Simulation summary

We ran rev-vdW-DF2 on the surface reaction Al(CH3)3(ads) + MoCl5(ads) → Al(CH3)3Cl(ads) + MoCl4(ads) on Mo(321) (remark: this method puts whole depositions too far uphill) and found that its ΔE_rxn (species adsorbed separately) is 0.16 eV. When the dissociation of adsorbed CNH into adsorbed CN and H on Ru(0001) is calculated with optB88-vdW//rev-vdW-DF2 (remark: not checked against measurements), the ΔE_rxn (species adsorbed separately) is -0.18 eV.